r2SCAN with half a core hole gives an O atom (of a hydroxyl; neighbours Ga at 1.86 Å (which has 4 O), Ga at 1.96 Å (5 O); H at 0.994 Å; 0.99 Å from the defect) at interstitial H (charge +1; as a hydroxyl; nearest metals Ga at 2.4 Å, Ga at 2.5 Å, Ga at 2.6 Å, Ga at 2.7 Å and Ga at 3.2 Å) in non-crystalline Ga2O3 (1 eV broadening, energy scale calibrated to ZnO's measured peak) (remark: such values missed their lab check; a learned potential made the glass) an E_onset (O K-edge, σ = 0.25 Mb) of 534.50 eV, an O K-edge XAS intensity-weighted average energy (IWAE, 528–548 eV) of 540.54 eV, a 1st peak energy in O K-XANES (of 2 peaks) of 536.4 eV and an O K-edge XAS peak position (peak 2 of 2) of 540.8 eV.
PBEsol on HSE06 geometries gives the point defect Sn_Al in α-Al2O3 (charge 0, spin 1/2, about C3 symmetry, nucleus: Sn with 6 O at 2.07 to 2.21 Å, part of the defect and with the most spin) (remark: this charge is never the stable one) an atomic spin population (Voronoi partitioning) of 0.365 electrons.
DFT-r2SCAN predicts that the point defect H_i in bixbyite In2O3 (Ia-3) (charge +1, C1 symmetry, local vibrational mode: the 4th highest of 4, mostly of atoms other than the defect's H, in a phonon gap) has a fractional contribution to the kinetic energy of the mode from one oxygen atom located 0.99 Å from the defect hydrogen of 0.58.
harmonic transition-state theory on RPBE//rev-vdW-DF2 gives the reaction CCC* → C2* + C* on Si-terminated ZrSi2(021) (axes c < a < b) (remark: the surface itself rearranges) a log10 k_f(200 °C) in s⁻¹ of -2.0, a log10 k_f(300 °C) in s⁻¹ of 0.7, a log10 k_f(400 °C) in s⁻¹ of 2.6 and a 300 °C reverse rate constant per site at unit coverages, log10(k/s⁻¹) of 0.5.
HISS predicts that a missing oxygen atom near the interface of o-Hf0.5Zr0.5O2(100) on a-SiO2 (0.7 Å into the orthorhombic Hf0.5Zr0.5O2 from interface 1, total charge +1, reaction: H in the O vacancy → the vacancy + H on a nearby anion) (remark: one path at one site in one model; not checked against measurements) has an energy barrier from the initial state to the transition state of 3.15 eV, a reverse reaction barrier of 0.47 eV and a reaction energy of 2.68 eV.
RPBE on rescaled rev-vdW-DF2 geometries gives the N_Si defect 1.6 Å beneath the Ni/Si-terminated (010) surface of NiSi (axes b < a < c, N relaxes off the site) (remark: the same calculation in rev-vdW-DF2 missed its lab check on pure metals; metastable, as a structure with a displaced host atom lies lower) a substitution energy E_sub with NH3 gas minus 3/2 H2 as the N reservoir and solid Si as the Si reservoir of 2.39 eV and an energy change on moving the impurity to this site from an equivalent site 5.0 Å below the surface of -1.63 eV.
RPBE//rev-vdW-DF2 gives O/NiAl(110) adlayer system with atomic O on the mixed Al/Ni termination (0.94 nm² cell) (remark: not checked against measurements; the surface itself rearranges) an adsorbate formation energy averaged over the layer, 10.7 nm⁻², with the chemical potential set by O2(g) of -2.95 eV, an adsorbate formation energy averaged over the layer, 12.8 nm⁻², with the chemical potential set by O2(g) of -2.87 eV and an adsorbate formation energy averaged over the layer, 13.8 nm⁻², with the chemical potential set by O2(g) of -2.78 eV.
DFT-r2SCAN gives interstitial H in amorphous In-Zn-O with an In/Zn atomic ratio of 2/1 (charge -1, with H bonded to In at 1.84 Å, In at 1.96 Å, and 2.72 Å from the nearest O) (remark: a learned potential made the glass; this method's wavenumbers just missed their lab check) a highest harmonic vibrational frequency of H of 1552 1/cm and a Bader charge on H of -0.44 e.
transition-state theory with Eckart tunneling on ωB97M-V//ωB97X-D3(BJ) gives the gas-phase reaction Hf(CH3O)(MeCp)2(CH3) + SiH3NHSiH3 → Hf(N(SiH3)2)(MeCp)2(CH3) + CH3OH (second reactant: a molecular model of an imide bridge; surface modeled: silicon nitride) (remark: not checked against measurements) a log10(k_∞/k_coll) at 100 °C of -16.1, a log10(k_∞/k_coll) at 200 °C of -14.4, a log10(k_∞/k_coll) at 300 °C of -13.3 and a log10(k_∞/k_coll) at 400 °C of -12.4.
DFT-PBEsol predicts that HfO2 (polar orthorhombic, Pca2_1) with Ca on 3.12% of cation sites and O-site vacancies of which 1.56% of O sites are compensating and 1.56% uncompensated (stress-free, one quasi-random Hf31CaO62 cell, uniform polarization reversal with the polar and spacer layers swapping roles) (remark: not checked against measurements) has a switching barrier E_b of 68.5 meV per formula unit, an energy of the switched state relative to the initial state, with the dopant sites unchanged of 19.2 meV per formula unit and a P_sp (half the switching charge along c) of 53.7 μC/cm².
ωB97M-V//ωB97X-D3(BJ) gives the gas-phase DEA pathway of CoH(CO)3 with CoH(CO)2⁻ as the ionic fragment and CO as the neutral fragment (remark: not checked against measurements; unsure, as CCSD(T) disagrees; the double hybrid and the other functionals disagree) a thermodynamic energy threshold E_thr at 0 K of -0.05 eV.
PBEsol (partly with r2SCAN force constants) + T-matrix and Boltzmann transport gives the point defect Be_In in ZnInGaO4 (R3m) (ordered model, charge -1, Be relaxed off the site, no free-carrier scattering, 1e20 defects/cm³) (remark: the same calculation in r2SCAN missed its lab check on dopants that give free carriers; the real, disordered material conducts heat much less well) an average phonon-defect relaxation rate 1/τ at 0.5 THz, mass mismatch only of 0.014 ns⁻¹, an average phonon-defect relaxation rate 1/τ at 1 THz, mass mismatch only of 0.19 ns⁻¹, an average phonon-defect relaxation rate 1/τ at 1.5 THz, mass mismatch only of 0.99 ns⁻¹, an average phonon-defect relaxation rate 1/τ at 2 THz, mass mismatch only of 1.9 ns⁻¹, an average phonon-defect relaxation rate 1/τ at 3 THz, mass mismatch only of 11 ns⁻¹ and an average phonon-defect relaxation rate 1/τ at 4 THz, mass mismatch only of 31 ns⁻¹.
rev-vdW-DF2 predicts that silver substituted for one silicon atom 4.2 Å beneath the silicon-terminated (011) surface of RhSi with the MnP-type structure (axes b < a < c) has an Ag height above the topmost atoms of the clean surface of -4.21 Å, a deviation of the silver atom from the regular lattice position of 0.08 Å, a nearest-neighbor Ag–Rh distance of 2.59 Å, a nearest-neighbor Ag–Si distance of 2.65 Å, an Ag Bader charge of -0.09 e and a maximum atomic displacement d_max in the host of 0.26 Å.
PBEsol on HSE06 geometries gives the point defect V_Al in wurtzite AlN (P6_3mc) (charge 0, spin 3/2, about C3v symmetry, nucleus: N with 4 Al at 1.88 to 1.90 Å, 2.94 Å from the atom with the most spin, mean of 6 alike) an isotropic part of the nitrogen-14 hyperfine tensor of 0.69 MHz, a ¹⁴N anisotropic hyperfine constant b (A∥ = a + 2b) of 0.77 MHz, a quadrupolar coupling constant C_Q for nitrogen-14 of 0.14 MHz and an atomic spin population (Voronoi partitioning) of 0.042 electrons.
r2SCAN+rVV10 predicts that an F atom (in F5Mo; bonded to Mo; one of 3 alike) of reacted MoF6 (split into F5Mo (on Hf and O) and F (on Hf)) on bare (-111) surface of monoclinic HfO2 (coverage 0.76 per nm²) (remark: other products may be lower) has a d(F–Mo) of 1.85 Å and a height relative to the topmost heavy atom of the surface before adsorption of 2.1 Å.
HSE06 on r2SCAN geometries gives a Ga atom (bonded to 5 O; 3.87 Å from the defect) at interstitial H (charge +1; as a hydroxyl; nearest metals Ga at 2.3 Å, Ga at 2.5 Å, Zn at 2.6 Å, In at 2.7 Å and Zn at 3.2 Å) in amorphous In-Ga-Zn oxide (In:Ga:Zn = 2:2:1) (remark: such values missed their lab check; a learned potential made the glass) a C_Q (e²qQ/h) of ⁷¹Ga of -21.1 MHz.
r2SCAN molecular dynamics predicts that the recoil ejection of CuF from the surface of clean Cu(111) + 1.5 F/nm² (kick along the outward normal to the group CuF as a whole with ligands that it shared with its neighbours, which has 9 Cu-Cu and 2 F-Cu bonds to the surface and whose Cu lies 1.40 Å below the highest atom, 0.66 nm² cell at 0 K, one trajectory after a recoil of 5.423 eV) (remark: may be off, as the trajectory didn't conserve energy well) has a normal kinetic energy of CuF at 144.79 fs of 1.11 eV.
r2SCAN+rVV10 on rescaled rev-vdW-DF2 geometries gives Co/Si-terminated CoSi(100) with one Co atom 0.9 Å below the surface replaced by Zn (Zn relaxes off the site) (remark: the same calculation in rev-vdW-DF2 missed its lab check on pure metals; the slab may have a lower magnetic state; the clean slab may be magnetic) a formation energy of substitutional Zn on the Co site, referenced to solid Zn and ferromagnetic solid Co of 0.81 eV.
r2SCAN-D4//ωB97X-D3(BJ) gives the H-loss channel forming C2H3⁻ in DEA to gaseous C2H4 (parent molecule: ethylene) (remark: not checked against measurements) a thermodynamic energy threshold E_thr at 0 K of 4.01 eV.
RPBE//rev-vdW-DF2 gives the surface reaction TiHI3* → TiI3* + H* on the Al-terminated γ-TiAl(110) surface an energy barrier for the surface reaction from the adsorbed initial state of 0.25 eV.
r2SCAN+rVV10 predicts that antipolar o-HfO2 (Pbca) with Ce substituted at 6.25% of the cation sites (clamped to the polar phase's (111) plane at +1% biaxial strain, in its own lowest orientation, one quasi-random Hf30Ce2O64 cell) (remark: not checked against measurements) has a ΔE vs. polar Pca21 film of -12.4 meV per formula unit.
ωB97M-V//ωB97X-D3(BJ) gives the gas-phase dissociative ionization e⁻ + AlH2(SiMe3) → AlH(SiMe3)⁺ + H + 2 e⁻ (remark: not checked against measurements) a thermodynamic energy threshold E_thr at 0 K of 9.40 eV.
r2SCAN ΔSCF on r2SCAN+rVV10 geometries gives a C atom (bonded to H, 2 C and Hf; one of 5 alike) of intact adsorbed HfCp2Me2 on clean Ru(0001) (coverage 0.99 per nm²) (remark: not checked against measurements; at best metastable, as a reacted form is lower; a charge-transfer final state, so the main line may lie higher) a core-level C 1s binding-energy shift (relative to C bonded to H, 2 C and Hf in gaseous HfCp2Me2, after adding the adsorbate-free surface's work function) of 0.14 eV and a final-state (screening) part of the C 1s shift (relative to C bonded to H, 2 C and Hf in gaseous HfCp2Me2, after adding the adsorbate-free surface's work function) of -1.40 eV.
HSE06 on r2SCAN geometries gives an O atom (bonded to 1 In and 3 Zn; 2.96 Å from the defect) at an O vacancy holding one H (charge -1; as H on metal; the missing O was bonded to 2 In and 2 Zn; nearest metals Zn at 2.0 Å, In at 2.3 Å, In at 2.4 Å, Ga at 2.5 Å and Zn at 2.6 Å) in amorphous In-Ga-Zn oxide (In:Ga:Zn = 3:1:1) (remark: such values missed their lab check; a learned potential made the glass; it may ionize in a larger cell; metals trap two of the electrons, and in HSE06 such forms are almost never as stable as charge +1) a NQCC C_Q for ¹⁷O of 2.74 MHz.
PBE0-D3(BJ) predicts that the gas-phase reaction SnCpMe3 → SnCpMe2 + Me has a Sn-C bond length to the leaving ligand in the reactant of 2.148 Å, a Σ(Wiberg-Mayer bond orders) to the leaving ligand of 0.87, a relaxed force constant (1/compliance constant) of the scissile bond of 210 N/m, a Bader charge of the leaving ligand in the reactant of -0.39 e and an electronic dissociation energy to unrelaxed fragments of 326 kJ mol⁻¹.
rev-vdW-DF2 predicts that BH adsorbed on Ir(211) (1.09 nm² cell) has a Φ at 23.8 adsorbates per nm² of 4.58 eV and a q_Bader per adsorbate (average, 23.8 nm⁻²) of 0.21 e.
r2SCAN ΔSCF predicts that the point defect Tc_i in c-Si (charge +1, atom: Tc with 10 Si at 2.43 to 2.74 Å, part of the defect) (remark: such values missed their lab check, which had only other elements; one k-point can split like atoms by about 0.3 eV; less sure, as charge may have moved towards the hole) has a Tc 3d BE shift referenced to the technetium-on-silicon defect with charge -1 of 1.76 eV and a final-state contribution to the Tc 3d core-level shift relative to Tc on the Si site in charge state -1 of -0.11 eV.
ωB97M-V//r2SCAN+rVV10 predicts that the reaction SiH4(g) + H* → SiH3* + H2(g) (exchange with a surface group; the two bonds swap partners) at a surface Ge atom next to Ge on H-covered Si(001)-2×1 (2.36 nm² cell) (remark: not checked against measurements) has a binding energy before reaction (negative if bound) of -0.26 eV, an energy change on going from the separated reactants to the separated products of -0.24 eV, a reaction energy to the adsorbed product state, referenced to the separated reactants, before desorption of -0.27 eV and an E_des (product) of 0.03 eV.
r2SCAN+rVV10 predicts that the etch step (*CH2)(*O)2SiF + HF(g) → (*O)2SiF2 + *CH3 (HF breaking the Si-C back bond; CH2 in place of one of the site's O neighbours) on SiO2(101) (α-cristobalite) with a surface hydroxyl density of 4.9 nm⁻² in the form of single silanols (1.63 nm² cell) has a zero-point energy correction to the activation barrier, relative to the adsorbed state of -0.11 eV, a zero-point energy correction to the transition-state energy, relative to the separated reactants of -0.02 eV, a ZPE correction to E_ads before reaction of 0.08 eV and a reaction ZPE change, ΔZPE_rxn (product minus separated reactants) of 0.13 eV.
DFT-HSE06 gives the point defect Ag_Si in 4H-SiC (on the hexagonal site of Si, net spin 3 μB at charge 0 and 2 μB at charge -1) (remark: the spin is unsure; such values missed their lab check) a FWHM at 0 K of the luminescence from electron capture by a centre of charge 0 of 0.33 eV and a free-to-bound emission linewidth at 0 K (hole capture in charge state -1) of 0.33 eV.
PBEsol on r2SCAN+rVV10 geometries predicts that Y in place of Al at the 180° domain wall on (10-10) in wurtzite AlN (the zigzag inversion boundary IDB*, at +4% biaxial strain across the polar axis, charge 0, one defect per 94 Å² of wall, wall moving held flat) (remark: not checked against measurements) has a barrier to the wall stepping through the defect in the more favorable direction of 1.715 eV, a domain-wall step barrier through the defect, harder direction of 1.926 eV, a maximum cumulative energy rise as the domain wall passes the defect, easier direction of 1.962 eV, a highest overall energy barrier for domain-wall motion past the defect in the harder direction of 1.972 eV and an energy barrier for moving the defect-free domain wall over the same wall area of 1.765 eV.
DFT-HSE06 gives Y migration by the vacancy mechanism in wurtzite GaN (P63mc) (path: the lowest for long-range travel within one plane, on Ga's site, paired with a vacancy of Ga, charge -3) (remark: a rival form or path lies close; not checked against measurements) an activation volume for migration (positive when the barrier increases with pressure) of 4.3 Å³, a biaxial strain sensitivity of the activation energy for migration, (001) plane, tension positive of -155 meV/%, a lowest (signed) strain coefficient of the migration energy among orientations, under uniaxial tension along [100] of -60 meV/% and a maximum strain derivative of the migration barrier over orientations, uniaxial stress along [100] (tensile strain positive) of -40 meV/%.